crystal; space group; case; method; remark; surface energy per unit area [J/m2]
Cd2GeSiAs4; I-4; (114) surface; r²SCAN+rVV10; -; 0.83
Al2GeMgSb4; I-42m; (211) surface plane; r²SCAN+rVV10; -; 0.73
AlGdS24Sc22Te12; Pm; (10-1) surface plane; r²SCAN+rVV10; -; 0.61
AlSF; P42/mmc; (001) surface; GGA-PBEsol; may be polar; 2.37
Cs2NaTaSe4; Fddd; (012) surface; r²SCAN+rVV10; -; 0.22
nickel aluminum silicide Ni2AlSi; P63/mmc; (10-16) surface plane, no spin; r²SCAN; -; 2.01
copper scandium oxide Cu2Sc2O5; Pna21; (201) surface plane; r²SCAN+U; may be polar; 1.36
MnPdHg; I4mm; (001) surface; r²SCAN; -; 1.10
Ac6WO12; R-3; (21-31) surface; r²SCAN; -; 0.64
indium zirconium sulfide In4ZrS8; R3m; (01-12) surface plane; r²SCAN+rVV10; -; 0.40
intermetallic V7Mn6Fe2; P2/m; (110) surface plane; r²SCAN; -; 2.23
Gd12CuIn3O24; R-3; (0001) surface; r²SCAN; -; 1.17
scandium zirconium nitride Sc2Zr2N3; C2/m; (101) surface plane; r²SCAN; -; 1.63
barium zinc oxide Ba3ZnO4; P4/mmm; (112) surface plane; r²SCAN; -; 0.71
calcium platinum copper arsenide Ca2PtCuAs2; P-6m2; (11-23) surface plane; r²SCAN; -; 0.95
barium strontium carbide BaSrC3; P21/m; (21-2) surface plane; r²SCAN+rVV10; may be polar; 0.90
Cu2SeSiTe2; Cmc21; (021) surface plane; r²SCAN; may be polar; 0.33
silver mercury iodide AgHgI2; P-1; (012) surface plane; r²SCAN+rVV10; -; 0.20
intermetallic HfRuIrIn; P63mc; (0001) surface plane; r²SCAN; -; 1.48
intermetallic Co5Pt4Ga3; C2/m; (100) surface plane; r²SCAN; -; 1.24
barium lead molybdenum oxide Ba2PbMoO6; Cmc21; (221) surface plane; r²SCAN; -; 0.38
LaPt4Hg; P63mc; (10-11) surface; r²SCAN; -; 1.33
intermetallic CaPtGa2; Cmcm; (041) surface plane; r²SCAN; -; 1.04
sodium copper sulfide NaCuS2; C2/m; (10-1) surface plane; r²SCAN; -; 0.22